Q: What does DFT (PBEsol) give for Mg3Pb4S7 (R-3m)?
A: The bulk modulus K is 65 GPa.

Task: estimate the HSE06 hybrid DFT result for Co4Al3Sn (No. 123).
Answer: bulk modulus K 193 GPa